Calculated properties

a-InGaZnO (In:Ga:Zn = 3:1:1), O atom (neighbours Ga at 1.84 Å (which has 4 O), Zn at 2.04 Å (4 O), Zn at 2.07 Å (5 O), In at 2.15 Å (6 O)), defect-free quenched configuration #2, spectral broadening 1 eV, measured ZnO peak used as the energy calibration standard by r2SCAN with a full core hole (remark: not checked against measurements; a learned potential made the glass) → O K-edge XANES peak height (absolute cross section, peak 1 of 2) 1.11 Mb, O K-edge absorption cross section at the 2nd of 2 peaks 0.99 Mb
a-InGaZnO (In:Ga:Zn = 4:1:1), O atom (of a hydroxyl; neighbours Zn at 1.99 Å (which has 5 O), Ga at 2.07 Å (5 O), In at 2.24 Å (6 O); H at 1.025 Å; 1.03 Å from the defect) at interstitial H (charge +1; as a hydroxyl; nearest metals Zn at 2.3 Å, In at 2.6 Å, Ga at 2.7 Å, In at 2.7 Å and In at 2.9 Å), 1 eV smearing, energy calibration from the experimental ZnO peak position by r2SCAN with half a core hole (remark: not checked against measurements; a learned potential made the glass; includes a lasting rearrangement of the glass) → O K-edge XANES peak height (absolute cross section, peak 1 of 3) 0.62 Mb, O K-edge absorption cross section at the 2nd of 3 peaks 0.65 Mb, O K-edge XAS peak height (absolute cross section, 3rd of 3 peaks) 1.94 Mb
InGaZnO4 in the amorphous phase, O atom (of a hydroxyl; neighbours Ga at 1.89 Å (which has 4 O), Zn at 2.01 Å (5 O); H at 0.971 Å; 0.97 Å from the defect) at interstitial H (charge +1; as a hydroxyl; nearest metals Zn at 2.2 Å, Ga at 2.4 Å, In at 2.7 Å, Ga at 2.8 Å and In at 2.9 Å), 1 eV smearing, energy calibration from the experimental ZnO peak position by r2SCAN with a full core hole (remark: not checked against measurements; a learned potential made the glass) → O K-edge XANES peak height (absolute cross section, peak 1 of 3) 1.32 Mb, O K-edge absorption cross section at the 2nd of 3 peaks 0.95 Mb, O K-edge XAS peak height (absolute cross section, 3rd of 3 peaks) 0.42 Mb
amorphous In-Ga-Zn oxide (In:Ga:Zn = 4:2:3), O atom (neighbours Ga at 1.86 Å (which has 4 O), Ga at 1.90 Å (4 O), In at 2.18 Å (5 O); 2.46 Å from the defect) at an O vacancy (charge 0; the missing O was bonded to 3 In; nearest metals In at 1.6 Å, In at 2.0 Å, In at 2.2 Å, Ga at 3.0 Å and Zn at 3.2 Å), 1 eV broadening, energy scale calibrated to ZnO's measured peak by LAK with a full core hole on r2SCAN geometries (remark: not checked against measurements; a learned potential made the glass) → O K-edge XANES peak height (absolute cross section, peak 1 of 3) 1.02 Mb, O K-edge absorption cross section at the 2nd of 3 peaks 0.95 Mb, O K-edge XAS peak height (absolute cross section, 3rd of 3 peaks) 0.38 Mb